At the PBEsol on HSE06 geometries level, a zirconium-on-aluminum substitution (ZrAl) in wurtzite AlN (P63mc) (charge -1, spin 1, about C3v symmetry, nucleus: Al with 4 N at 1.83 to 1.90 Å, 3.2 Å from the atom with the most spin, mean of 6 alike) (remark: the isotropic part lacks core polarization) shows a ²⁷Al Fermi contact coupling A_iso of 10.6 MHz and an axial part b of the aluminum-27 hyperfine interaction (A∥ = A_iso + 2b) of 0.55 MHz.